formula; symmetry; theory; magnetization M [Bohr magnetons per atom]
ZnRb2F6; Fm-3m; r2SCAN; 0.0
AlSrLi2; Fm-3m; r2SCAN; 0.0
HfNb6Pt; P4mm; r2SCAN; 0.0
Li6SiAs; P-6m2; r2SCAN+rVV10; 0.0
WTaHgS4; Amm2; HSE06; 0.0
vanadyl dibromide (VOBr2); Immm; r2SCAN+rVV10; 0.0
silicon diselenide (SiSe2); Pna21; r2SCAN+rVV10; 0.0
PdNiSb; P4/nmm; PBE; 0.0
Zr2Nb2MoAl; Amm2; r2SCAN; 0.0
Sn3RhRu2Hf3; P-62m; r2SCAN; 0.0
PdHg2F4; Immm; optB86b-vdW; 0.0
Nb2ZrON4; Cmcm; r2SCAN; 0.0
CdCa3Br8; R-3m; r2SCAN+rVV10; 0.0
KOCN; Amm2; r2SCAN; 0.0
Ba2NaO; I4/mcm; PBEsol; 0.0
Ir3Lu2Li7; P4/mmm; PBEsol; 0.0